With r2SCAN, we obtain for a Ga atom (bonded to 4 O; 3.84 Å from the defect) at an O vacancy (charge +2; the missing O was bonded to 2 In, 1 Ga and 1 Zn; nearest metals Ga at 2.1 Å, In at 2.4 Å, Zn at 2.6 Å, In at 2.8 Å and Zn at 3.2 Å) in amorphous InGaZnO4 (remark: not checked against measurements; a learned potential made the glass; includes a lasting rearrangement of the glass; without the cell's charged background, about 0.2 eV higher per unit of positive charge; with the core hole its sign may differ) an initial-state chemical shift of the Ga 1s binding energy from its mean in the defect-free film of 0.19 eV and a defect-induced initial-state shift in the Ga 1s binding energy of the same atom of 0.25 eV.